Calculated properties

- TaPd8 [I4/mmm], interstitial C: OFR2 change of the cell's net moment with one C atom added 0.00 μB
- CrP₂ [C2/m], interstitial carbon atom (Cᵢ): r2SCAN change of the cell's net moment with one C atom added 1.36 μB
- Zn₃Pd₅Sr₄ [P-6m2], interstitial carbon atom (Cᵢ): r2SCAN change of the cell's net moment with one C atom added 0.00 μB
- Hf3ZrN4 [P63/mmc], interstitial C: r2SCAN change of the cell's net moment with one C atom added 0.00 μB